At the HISS level, monoclinic ordered Al0.5Ga0.5SF in Pm (remark: doubtful: it includes the strain energy of another functional's geometry) shows an energy of mixing from GaSF and AlSF in the P3m1 structure of 0.361 meV/atom.